Calculated properties

Formula	System	Method	Remark	Kinetic energy of the F along the normal (at 65.42 fs) [eV]
bare amorphous InGaZnO$_4$ plus 6.0 HF/nm²	recoil ejection of F from the surface, single MD trajectory, 6.129 eV outward normal recoil of F (1 F-Zn, 1 F-In surface bonds, depth 0.38 Å below the top atom), cell area 1.16 nm², 0 K	r2SCAN molecular dynamics	the fragment may still share charge with the slab where its flight was stopped; a learned potential made the glass	1.61